DFT results

a slab model of the orthorhombic Pca21 Hf0.5Zr0.5O2 (010) surface (free-standing, 6 cation layers) (pristine surfaces, applied biaxial strain +3%, c-axis polarization, Hf and Zr occupying alternate cation planes) was studied in one-shot HSE06 on r2SCAN+rVV10 orbitals and geometries (remark: not checked against measurements; the k-mesh can miss a band edge), where its ionisation energy I (mean of top and bottom faces) equals 8.16 eV, its electron affinity E_vac − E_C (avg. of both sides) equals 2.98 eV and its computed bandgap energy (counting any surface states) equals 5.17 eV.
Within HSE06 on r2SCAN+rVV10 geometries, a slab model of the orthorhombic Pca21 HfO2 (010) surface (free-standing, 6 cation layers) (polar axis along c, under -1.5% biaxial strain, clean surfaces) (remark: this method missed its lab check; the k-mesh can miss a band edge) is found to have an ionization energy from the bulk VBM averaged over both surfaces of 8.79 eV.
Within HSE06 on r2SCAN+rVV10 geometries, a free-standing (100) film of 6 cation layers cut from antipolar orthorhombic (Pbca) ZrO2 (indexed on a 10.1 × 5.3 × 5.1 Å cell, with 1 H2O taken up on each face per 27 Å² cell) (remark: not checked against measurements; sensitive to the arrangement of H; the k-mesh can miss a band edge) is found to have an ionisation energy I (mean of top and bottom faces) of 7.65 eV, an electron affinity E_vac − E_C (avg. of both sides) of 2.24 eV and a computed bandgap energy (counting any surface states) of 5.41 eV.